1. IGZO (ZnInGaO4) in R3m, no. 160, W incorporated on the In sublattice, ordered model, charge +2, 1 unpaired electron, no free-carrier scattering, averaged over directions: HSE06 (partly with r2SCAN force constants) + T-matrix and Boltzmann transport (remark: the same calculation in r2SCAN missed its lab check on dopants that give free carriers; the defect's scattering is probably a little low; leaves out scattering by the defect's spin or reorientation; the change in the bonds probably reaches beyond the atoms calculated; the real, disordered material conducts heat much less well) lattice contribution to the thermal conductivity at room temperature with 1 × 10¹⁷ defects per cm³ 24.6 W/m-K, phonon thermal conductivity at room temperature and a defect density of 1 × 10¹⁸ cm⁻³ 24.5 W/m-K, κ_L at room temperature with 1 × 10¹⁹ defects/cm³ 23.6 W/m-K, κ_ph (T = 300 K, N_def = 1 × 10²⁰ cm⁻³) 19.1 W/m-K, lattice thermal conductivity at room temperature for a defect concentration of 1 × 10²¹ cm⁻³ 11.0 W/m-K
2. 4H-SiC in P63mc, K on Si's site, 4H polytype, quasi-cubic (k) Si site, charge +1, 2 unpaired electrons, no free-carrier scattering, averaged over directions: PBEsol (partly with r2SCAN force constants) + T-matrix and Boltzmann transport (remark: the same calculation in r2SCAN missed its lab check on dopants that give free carriers; the defect's scattering is probably a little low; leaves out scattering by the defect's spin or reorientation; rough, as it's largely extrapolated to long waves; from a small supercell, whose images affect the defect strongly) lattice thermal conductivity at room temperature for a defect concentration of 1 × 10²¹ cm⁻³ 37.9 W/m-K
3. α-gallium sesquioxide in R-3c, no. 167, As incorporated on the O sublattice, charge +5, As relaxed off the site, like an interstitial beside a vacancy, no free-carrier scattering, 1e20 defects/cm³, averaged over directions: r2SCAN + T-matrix and Boltzmann transport (remark: this method missed its lab check on dopants that give free carriers; the defect's scattering is probably a little low; rough, as a distortion around the defect is nearly unstable) κ_ph at room temperature for a 20 nm phonon-boundary scattering length 4.30 W/m-K, κ_ph at room temperature for a 100 nm phonon-boundary scattering length 5.59 W/m-K, κ_ph at room temperature for a 1000 nm phonon-boundary scattering length 7.25 W/m-K